Computed values

Crystal & Symmetry & Method & Result \\
\hline
Zn12Ti & I4/mmm & r2SCAN & ρλ along the worst axis 29.2 ×10⁻¹⁶ Ω m² \\
Au5Ni3 & Cmmm & r2SCAN & ρλ along the worst axis 16.3 ×10⁻¹⁶ Ω m² \\
SnRh2RuSc4 & R-3m & r2SCAN & ρλ along the worst axis 18.8 ×10⁻¹⁶ Ω m² \\
Al4Zn3AgLa2 & P-4m2 & r2SCAN & ρλ along the worst axis 20.8 ×10⁻¹⁶ Ω m² \\
Ba3Te2Br & C2/m & r2SCAN+rVV10 & ρλ along the worst axis 37.6 ×10⁻¹⁶ Ω m² \\
CaGeSi & R-3m & r2SCAN & ρλ along the worst axis 90.5 ×10⁻¹⁶ Ω m² \\
Ir5Fe & Cm & r2SCAN & ρλ along the worst axis 17.5 ×10⁻¹⁶ Ω m² \\
Pt2GdSi2 & P4/nmm & r2SCAN & ρλ along the worst axis 22.7 ×10⁻¹⁶ Ω m² \\
InPdRhTi & I-4m2 & r2SCAN & ρλ along the worst axis 68.2 ×10⁻¹⁶ Ω m² \\
Ga2AgBa & R-3m & r2SCAN & ρλ along the worst axis 30.9 ×10⁻¹⁶ Ω m² \\
Al8Cu4Yb & I4/mmm & r2SCAN & ρλ along the worst axis 19.7 ×10⁻¹⁶ Ω m² \\
Ba2Sn4Bi5 & C2/m & r2SCAN+rVV10 & ρλ along the worst axis 35.2 ×10⁻¹⁶ Ω m² \\
Sc2Mg3Ag3 & R3m & r2SCAN & ρλ along the worst axis 15.0 ×10⁻¹⁶ Ω m² \\
InSc2Y & Immm & r2SCAN & ρλ along the worst axis 25.1 ×10⁻¹⁶ Ω m² \\
AgNb2Se2S4 & C2/m & r2SCAN+rVV10 & ρλ along the worst axis 187 ×10⁻¹⁶ Ω m² \\
Y2Cu2In3 & C2/m & r2SCAN & ρλ along the worst axis 30.8 ×10⁻¹⁶ Ω m² \\
InNiTm & P-62m & r2SCAN & ρλ along the worst axis 20.3 ×10⁻¹⁶ Ω m² \\
IrSrBa2 & Cmcm & r2SCAN+rVV10 & ρλ along the worst axis 64.1 ×10⁻¹⁶ Ω m²; spin polarization of the current 5 % \\
Ga2Pd6As & P-62m & r2SCAN & ρλ along the worst axis 16.9 ×10⁻¹⁶ Ω m² \\
Pd3Cu2Al & Cmmm & r2SCAN & ρλ along the worst axis 17.0 ×10⁻¹⁶ Ω m² \\
Pt5IrSc4 & C2/m & r2SCAN & ρλ along the worst axis 23.2 ×10⁻¹⁶ Ω m² \\
Au5Zr & P-62m & r2SCAN & ρλ along the worst axis 11.8 ×10⁻¹⁶ Ω m² \\
La6SiP2Se3 & C2/m & r2SCAN+rVV10 & ρλ along the worst axis 28.5 ×10⁻¹⁶ Ω m² \\
Pt6Ni5 & P1 & r2SCAN & ρλ along the worst axis 15.3 ×10⁻¹⁶ Ω m²; spin polarization of the current 54 % \\